First-principles data

Compound, Space group, Case, Functional, Remark, Substitution energy [eV]
O11Sr4Zr4, "P1, #1", "Ta at the Zr position (site 4 of 4), 1 in 8", SevenNet-0+D3(BJ) (machine-learned potential), -, 1.71
Cr4CuInS8, "F-43m, #216", "P at the S position (next to 3 Cr and 1 In), 1 in 16", DFT-HSE06, doubtful: it includes the strain energy of another functional's geometry, 2.21
Al3Ca2Pd, "R-3m, #166", "Ga at the Al position, 1 in 12", DFT-HSE06, -, -0.17
Sc2ZnO4, R3m, "F substituting for O (site 2 of 4), 1 in 16", DFT-HSE06, doubtful: it includes the strain energy of another functional's geometry, 2.04
LiNbO6Sr3, "R-3c, #167", "Pt at the Li position, 1 in 4", SevenNet-0 (machine-learned potential), -, 4.04
Ca5Ge3O, Fmmm, "Co substituting for Ge (8-fold site), 1 in 12", DFT-HSE06, doubtful: it includes the strain energy of another functional's geometry, 1.39
AlInLi2Se4, "I-42m, #121", "Ge at the In position, 1 in 4", DFT-r2SCAN, -, 1.85
BaSi2, "P6/mmm, #191", "K at the Ba position, 1 in 12", MACE-MPA-0 (machine-learned potential), -, 1.32